DFT results

formula & space group & case & method & remark & result \\
\hline
Ta & Im-3m & Rh on Ta's site at the ⟨100⟩ edge dislocation, Burgers vector ⟨100⟩, line along ⟨011⟩, glide plane (011), one defect per 9.3 Å of line & DFT-PBEsol & - & d_NN(Rh) in the bulk 2.81 Å; Löwdin charge of Rh in the bulk 0.25 e \\
interstitial Rh in organosilicate glass (SiCOH) with CH2 making up a quarter of the inter-silicon bridges & - & charge 0, mean over cells' lowest sites & DFT (r2SCAN) & this method missed its lab check; the glass is a bond-switching model & nearest-neighbor distance of Rh 1.86 Å \\
interstitially incorporated Rh in amorphous Na2Si2O5 & - & charge +3, mean over cells' lowest sites & DFT (r2SCAN) & this method missed its lab check; a learned potential made the glass & nearest-neighbor distance of Rh 1.92 Å \\